First-principles data

With r2SCAN, we obtain for tetragonal YGaSn [I41md] a spectral width of the indefinite-permittivity range of 0.00 eV and a mean ε2 over 800–2500 nm (interband only, no Drude term) of 38.
Calculations on orthorhombic K2UCl5 [Pnma] with HSE06 yield a maximum absolute site-projected moment within U spheres of 2.73 μB.
Calculations on tetragonal Ni4Ir2GaSi [P-4m2] with r2SCAN yield a CIE 1976 lightness of 82, a color coordinate a* of 0.00, a colour coordinate b* of 2 and a metric chroma C*ab of 2.
With r2SCAN, we obtain for RbAuH3 [I4/mmm] a mean Bader effective charge QB of Rb of 0.84 e, a mean Bader effective charge QB of Au of -0.11 e and a mean Bader effective charge QB of H of -0.24 e.
Calculations on cubic Hf3Ag [Pm-3n] with r2SCAN yield an average Bader volume of Hf of 18.9 Å^3 and an average Bader volume of Ag of 25.4 Å^3.
Calculations on RbLiUCl5 [C2/c] with r²SCAN+U yield a Vzz at the Rb nucleus of 4.77 ×10²¹ V/m², an asymmetry parameter η of the Rb EFG tensor of 0.06, a Rb NQCC (absolute value) of 15.4 MHz, a highest ν_NQR(Rb) of 7.70 MHz, a Vzz at the Li nucleus of 0.027 ×10²¹ V/m² and an asymmetry parameter η of the Li EFG tensor of 0.66.
Calculations on Sr2CaCu6(BO3)6 [C2] with r²SCAN+U yield a calculated Eg of 2.15 eV.
With r2SCAN, we obtain for monoclinic ScZr6Rh2 [C2/m] a ρλ along the worst axis of 24.8 ×10⁻¹⁶ Ω m².